Simulation summary

Crystal	Symmetry	Functional	Result
orthorhombic PrIrGe₂	Immm	r2SCAN	interband ε2 (3 eV) 13; interband ε2 (5 eV) 11
rhombohedral KPmO₂	R3̄m	r2SCAN	nearest neighbours (Pm–O) 2.39 Å; nearest neighbours (K–O) 2.83 Å
tetragonal Mg₁₄CdZnO₁₆	P4/mmm	r2SCAN	electrons per atom (filled shells, Cd 4d) 9.9; band centre from the valence band top (filled shells, Cd 4d) -6.91 eV; electrons per atom (filled shells, Zn 3d) 9.9; band centre from the valence band top (filled shells, Zn 3d) -4.96 eV; electrons per atom (filled shells, O 2p) 5.5; band centre from the valence band top (filled shells, O 2p) -2.86 eV
tetragonal La₂Au₄Ga₃Al	P4̄m2	r2SCAN	energy of formation -0.78 eV/atom
orthorhombic KGd₂CuSe₄	Cmcm	r2SCAN+rVV10	Neel temperature 8.9 K; mean field temperature 14 K; Curie Weiss temperature -18 K; magnon bandwidth 1.2 meV; fastest magnon speed 0.58 km/s; slowest magnon speed 0.24 km/s
rhombohedral MoAl₅	R3̄c	r2SCAN	permittivity at 633 nm (ε1) 11; permittivity at 633 nm (ε2) 27
tetragonal CsTlTe₂Se₄	I4̄2m	r2SCAN+rVV10	volume 32.4 Å³/atom
monoclinic Ba₃Ag₂Ga₄	C2/m	r2SCAN	wavelength (dip in reflectance) 480 nm; reflectance (dip in reflectance) 29 %
orthorhombic Sc₃P	Pnma	r2SCAN	field gradient Vzz (P) -2.18 ×10²¹ V/m²; field gradient's asymmetry (P) 0.02
monoclinic Ca₆As₂PN	P2₁/c	r2SCAN+rVV10	mean Bader charge (Ca) 1.40 e; mean Bader charge (As) -2.11 e; mean Bader charge (P) -2.09 e; mean Bader charge (N) -2.09 e
tetragonal TiPd₈	I4/mmm	r2SCAN	plasma frequency 4.93 eV; rms Fermi velocity 3.91 ×10⁵ m/s; resistivity times mean free path 9.79 ×10⁻¹⁶ Ω m²; lowest plasma frequency 4.77 eV; highest plasma frequency 5.01 eV; resistivity times mean free path along best axis 9.57 ×10⁻¹⁶ Ω m²
CsOsRhP2	I-4m2	r2SCAN	field gradient Vzz (P) -3.99 ×10²¹ V/m²; field gradient's asymmetry (P) 0.74